We ran r2SCAN+U on FeSbO2F2 (C2/c, monoclinic) and found that its spacing between the uppermost valence band and the next one of like spin is 0.10 eV.

We ran r2SCAN+rVV10 on Rb3TcCl7 (Cm, monoclinic) and found that its spacing between the uppermost valence band and the next one of like spin is 0.06 eV.

We ran DFT (r2SCAN) on ordered Rb1.5K0.5RhO3 (C2/m, monoclinic) and found that its spacing between the uppermost valence band and the next one of like spin is 0.29 eV.

When Ba4LaRu3O12 (C2/m) is calculated with DFT (r2SCAN), the spacing between the uppermost valence band and the next one of like spin is 0.26 eV.

We ran DFT (r2SCAN) on KCuScF6 (C2, monoclinic) and found that its spacing between the uppermost valence band and the next one of like spin is 0.91 eV and its energy separation between the spin-up and spin-down valence-band maxima is 0.78 eV.

We ran DFT (r2SCAN) on CsCu(SO4)2 (C2/m, monoclinic) and found that its spacing between the uppermost valence band and the next one of like spin is 0.06 eV.

When orthorhombic GdFeO3 is calculated with r2SCAN+U, the spacing between the uppermost valence band and the next one of like spin is 0.00 eV.

We ran DFT (r2SCAN) on SrGdCuSe2S (Cmcm, orthorhombic) and found that its spacing between the uppermost valence band and the next one of like spin is 0.00 eV.

We ran r2SCAN+rVV10 on Sr2PaCl8 (C2/m, monoclinic) and found that its spacing between the uppermost valence band and the next one of like spin is 2.53 eV and its energy separation between the spin-up and spin-down valence-band maxima is 2.53 eV.

We ran DFT (r2SCAN) on CuTeF6 (P-1, triclinic) and found that its spacing between the uppermost valence band and the next one of like spin is 0.42 eV.

We ran r2SCAN+rVV10 on Tl2LaCeS4 (P2/m, monoclinic) and found that its spacing between the uppermost valence band and the next one of like spin is 1.03 eV and its energy separation between the spin-up and spin-down valence-band maxima is 1.05 eV.

When CuH2P2O7 (C2/c, monoclinic) is calculated with r2SCAN+rVV10, the spacing between the uppermost valence band and the next one of like spin is 0.03 eV.